Computed values

Sc2PtSn, (110) film, about 9 Å thick (on the ordered crystal's own axes), with Y for the outermost Sc; DFT (PBEsol); density of states N(E) averaged over approximately EF ± 0.2 eV 0.360 states/eV per atom
(100)-oriented CaBa₈ surface (I4/mmm), film 19.1 angstroms in thickness; PET-MAD-S 1.6 (machine-learned potential); γ_surf 0.35 J m-2
GaB₄P₅ (R3m), Sn substituting for Ga, 1 of 4 replaced; hybrid DFT (HSE06); density of states N(E) averaged over approximately EF ± 0.4 eV 0.117 states/eV per atom
(100)-oriented NaFrH₂ surface (P4/nmm), film 18.0 angstroms in thickness; hybrid DFT (HSE06); ionization potential 4.16 eV
SnAg₂Te₃ (Cc), Sb substituting for Te (site 3 of 3), doped with 5.56% antimony; DFT (r2SCAN); calculated energy gap between occupied and unoccupied states 0.000 eV
(112̄0)-oriented Y₂SiSe surface (R3̄m), film 6.1 angstroms in thickness; DFT (LDA) (remark: doubtful: it includes the strain energy of another functional's geometry); γ_surf 1.58 J m-2
La₂SbO₂ (I4/mmm); DFT (PBEsol); enthalpy of formation -2.74 eV per atom
AgSr₂LiO₄ (P4/mmm), neutral Ag-site vacancy, 32 atoms per supercell, pure elements as reference; DFT (r2SCAN); defect formation enthalpy ΔHf 3.96 eV
Al₅CuNi₃Ir (P4mm); DFT (LDA); density of states N(E) averaged over approximately EF ± 0.2 eV 0.322 states/eV per atom
HgYb (Pm3̄m), neutral Hg interstitial, periodic cell with 32 atoms; DFT (PBEsol) (remark: doubtful: the average over energy may be far from the value at the Fermi level itself, and can even change the other way); density of states N(E) averaged over approximately EF ± 0.4 eV 4.807 states/eV per atom
TiRbSe₂, (001) surface slab, film thickness ~8 Å, plane indexed on the ordered lattice, S replacing the outermost Se atoms; DFT (LDA); net magnetic moment μ 0.25 μB per atom
InMn₃Ti₅ (Imm2); MACE-MPA-0 (machine-learned potential) (remark: doubtful: the cell and its end members may not have kept one structure); ΔE_mix vs. I4/mmm Ti₈In and I4/mmm Mn₈In -182.6 meV atom⁻¹
Rh6NiAl5 (Cmmm), Sn substituting for Al (site 1 of 3), 1 in 15; hybrid DFT (HSE06) (remark: doubtful: the cells may be in different spin or electronic states, so their differences needn't come from the stated change); density of states N(E) averaged over approximately EF ± 0.4 eV 0.158 states/eV per atom; spin polarisation near the Fermi level -16.33 %; total spin magnetic moment of the cell 5.465 Bohr magnetons
Cu₅AuPt₆ (Immm), neutral Cu-site vacancy (site 2 of 3), 36 atoms per supercell, pure elements as reference; hybrid DFT (HSE06) (remark: doubtful: it includes the strain energy of another functional's geometry); defect formation enthalpy ΔHf 1.65 eV
Pt₃Zr₅ (P6₃/mcm); HISS; density of states N(E) averaged over approximately EF ± 0.4 eV 0.557 states/eV per atom
(100)-oriented AuCuCs₂Br₆ surface (I4/mmm), film 11.3 angstroms in thickness; DFT (PBEsol); γ_surf 0.12 J m-2
MgCd3Te4 (Amm2), S substituting for Te (next to 2 Cd and 2 Mg), 1 in 16; hybrid DFT (HSE06); calculated widest DOS gap near the Fermi level EF 1.830 eV; calculated energy gap between occupied and unoccupied states 1.830 eV
SnCa₂O₄ (Imma), In substituting for Sn, 1 of 4 replaced; DFT (LDA) (remark: doubtful: it includes the strain energy of another functional's geometry); substitutional energy 2.64 eV
Zr₂HfS₂Te₃Se (Cm); TM (remark: doubtful: it includes the strain energy of another functional's geometry); enthalpy of formation -1.21 eV per atom
Mg₂SeI₂ (R3̄m), isolated sheet, 2-layer-thick film; MACE-MPA-0+D3(BJ) (machine-learned potential); cleavage energy 0.24 J m-2
BiSc₂S (R3̄m); hybrid DFT (HSE06); calculated E_gap 0.00 eV
Ag2CdSiSe2Te2 (Fmm2); hybrid DFT (HSE06); calculated widest DOS gap near the Fermi level EF 0.896 eV; calculated energy gap between occupied and unoccupied states 0.896 eV
rhombohedral NbKO₃ (R3m), Cs substituting for K, 1 of 9 replaced; MS0 (remark: doubtful: it includes the strain energy of another functional's geometry); substitutional energy 1.40 eV
Pd2GeO6 (C2/m), sheet, 1 layer; HLE16; electron effective mass m* 1.90 m_0